First-principles data

Q: What does PBEsol give for HfTi2GeO8 (Imm2) (on the lattice of HfSn2GeO8)?
A: The hole mass (harmonic mean over directions) is 2.127 m_e.